Calculated properties

transition-state theory on optB88-vdW//r2SCAN+rVV10 run on amorphous SiO2 with 4.1 OH per 100 Å² of surface, bis(acetylacetonato)dicarbonylruthenium adsorbed on a full inhibitor layer of acetic acid (bound by AcOH + OH* → C2H3O2* + H2O; 3.4 per nm²), less one molecule per cell,, 1.45 nm² cell, gas at 10 Pa (remark: not checked against measurements; one patch of a glass that a learned potential made; the slab has a lower form; with estimated vibrations) finished: lg θeq for molecular adsorption at 250 °C, with no reactions considered = -3.4
HSE06 on r2SCAN geometries run on reduced-density amorphous InGaZnO4 (ρ = 4.75 g cm⁻³), Ga atom (bonded to 4 O; 2.84 Å from the defect) at interstitial H (charge -1; as H on metal; nearest metals In at 1.7 Å, Ga at 2.8 Å, Ga at 3.5 Å and Zn at 3.7 Å) (remark: such values missed their lab check; a learned potential made the glass; usually not the lowest form at this charge; the sign means little, as η is near 1) finished: ⁷¹Ga NMR quadrupolar coupling parameter C_Q = 23.4 MHz